CdZnS2 in R3m, (11-20) face, 6.0 Å thick film by PBE+D3(BJ) → E_vac − E_CBM 3.94 eV
Mo2SeTe3 in P3m1, substitutional sulfur impurity at the selenium site (S_Se), on 1 of 4 sublattice sites by rev-vdW-DF2 → a-axis lattice constant 3.466 Å, c-axis lattice parameter 13.76 Å, ⟨d⟩ from the doped site to its 3 NNs 2.443 Å, change in average atomic volume -0.788 %